iron(III) tantalate [P21/c] | r2SCAN (remark: not the ground state) | formation energy -2.48 eV atom⁻¹
(11-20)-oriented delafossite PtCoO2 surface, t_film = 7.0 Å | PW91 | near-Fermi-level density of states (DOS, window half-width ≈ 0.2 eV) 0.578 states/eV per atom
CrWMo2O12 [P1] | PBE+U | calculated bandgap energy 1.21 eV
cubic strontium hafnate | CHGNet 0.3.0 (machine-learned potential) | mean atomic volume 14.2 Å^3/atom